First-principles data

r²SCAN run on La2Y4Sn3O2 (101) surface (I4/mmm), 13.7 Å thick finished: E_vac − EF = 2.62 eV
HSE06 run on RhPt2Zn4 (I4/mmm), N_{i}⁰, 28-atom supercell finished: mean density of states in a window of roughly ±0.4 eV centred on EF = 0.221 states/eV per atom
HSE12 run on Fe5Pt2Pd2Ni (110) surface (P4mm), 7.5 Å thick finished: calculated band gap Eg = 0.00 eV
r²SCAN run on Zr3Ni8Al (Cm), Nb_{Zr} (next to 1 Al, 12 Ni and 3 Zr), 1 out of 9 finished: mean density of states in a window of roughly ±0.4 eV centred on EF = 0.768 states/eV per atom
PBEsol run on TaMo3C2N2 (P-6m2), P_{C}, 1 out of 8 finished: substitutional energy = 0.24 eV
HISS run on YHf4Ru5 (P4/mmm), (101) surface, 12.7 Å film (remark: doubtful) finished: E_vac − EF = 3.40 eV
r²SCAN run on Pd6AuAg (P4/mmm), Pd_{Ag}⁰, 32-atom supercell, referenced to the pure elements finished: energy of formation = 0.21 eV
PBEsol run on PdCuSn4 (Fmmm), Ag substituting for Cu, 1 in 4 finished: mean density of states in a window of roughly ±0.4 eV centred on EF = 0.415 states/eV per atom
EV93 run on Pb2CdSTe2 (11-20) surface (P-3m1), 6.5 Å thick finished: valence band maximum below the vacuum level = 4.16 eV
PBEsol run on Ni4ZnAl (C2/m), (100) surface, 3.8 Å film finished: mean density of states in a window of roughly ±0.2 eV centred on EF = 1.061 states/eV per atom
rVV10 run on Pt3NiSe8 (R-3m), Co substituting for Pt, 1 in 12 finished: substitutional energy = 0.24 eV
HSEsol+SOC run on Bi2VSbO8 (I-4) finished: bulk modulus = 143 GPa
HSE06 run on Li2PdTeO6 (R3), Te_{i}⁰, 40-atom supercell finished: calculated maximum gap around the Fermi energy = 1.920 eV, calculated gap between the highest occupied and lowest unoccupied levels = 1.920 eV
BEEF-vdW run on SrAg5Al7 (Cm) finished: mean density of states in a window of roughly ±0.4 eV centred on EF = 0.261 states/eV per atom
r²SCAN run on TiIrPt2 (P4/mmm), neutral Ti-on-Pt antisite, 32-atom cell, from the pure elements finished: energy of formation = -0.49 eV
r²SCAN run on RhAs3 (Im-3), Co substituting for Rh, 1 in 8 finished: lattice parameter along the a axis = 8.465 Å, avg. dopant–NN distance (6 neighbors) = 2.369 Å, volume change per atom = -1.197 %